Simulation summary

MoTi₄C₄N [R3̄m, no. 166], Ru-for-Mo substitution, substitution level 1/4 / PBEsol / substitution energy: 1.73 eV